AlZnMg (#74); r²SCAN; average Bader volume of Mg: 6.8 Å^3; average Bader volume of Zn: 23.3 Å^3; average Bader volume of Al: 21.7 Å^3